Simulation summary

crystal  space group  case  functional  remark  surface energy σ [J m⁻²]
BaRu2P2  I4/mmm  (101) surface plane, thickness t = 3.8 Å  DFT-PBEsol  -  1.58
HCdOCl  P63mc  (11-20) surface plane, thickness t = 3.7 Å  r2SCAN+rVV10  doubtful: it includes the strain energy of another functional's geometry  0.49